amorphous Ga-Zn oxide (Ga:Zn = 1:2), O atom (bonded to 1 Ga and 3 Zn; to 1 Ga and 2 Zn without the defect; 3.58 Å from the defect) at interstitial H (charge -1; as a hydroxyl; nearest metals Ga at 2.4 Å, Zn at 2.5 Å, Zn at 2.5 Å, Zn at 2.7 Å and Zn at 2.7 Å) by DFT-r2SCAN (remark: not checked against measurements; a learned potential made the glass; metals trap two of the electrons, and in HSE06 such forms are almost never as stable as charge +1; includes a lasting rearrangement of the glass; without the cell's charged background, about 0.2 eV higher per unit of positive charge; with the core hole its sign may differ) -> O 1s binding energy shift in the initial-state approximation, relative to the O mean in the pristine film 0.22 eV, initial-state O 1s core-level binding energy shift relative to the same atom in the defect-free structure -0.07 eV